Computed values

ordered W0.25Mo0.75STe in P3m1, substitutional chlorine on the sulfur site (Cl_{S}) (site 3 of 4), 1 in every 16 substituted | r²SCAN (remark: doubtful) | net spin magnetic moment per cell 0.249 Bohr magnetons | maximum local spin moment 0.086 Bohr magnetons